Simulation summary

Within PBEsol ΔSCF on r2SCAN+rVV10 geometries, a Ga atom (in C2H5Ga; bonded to C, and to 3 O of the surface) of the adsorbed product of the step O-H* + O-GaEt2* → (O)2GaEt* + C2H6 (earlier: GaEt3 binds at O-H and loses Et as C2H6) on InGaZnO₄ (amorphous, 6.9 surface OH per nm²) (coverage 0.86 per nm²) (remark: not checked against measurements; one small patch, and a learned potential made the glass; the surface is metastable, as it has a lower form; the product may have lower forms) is found to have a Ga 2p3/2 core-level binding-energy shift relative to Ga bonded to 3 C in gaseous GaEt3 of -0.72 eV.

Within PBEsol ΔSCF on r2SCAN+rVV10 geometries, a surface Ga atom (bonded to 3 As, and to O of the adsorbate; 0.6 Å below the adsorbate-free surface's top heavy atom) beside intact adsorbed HCOOH on clean In₀.₅Ga₀.₅As(110) (coverage 0.69 per nm²) (remark: its lab check passed, but had no case like this; the alloy is an ordered stand-in) is found to have a Ga 2p3/2 core-level shift with respect to the substrate line of 0.14 eV.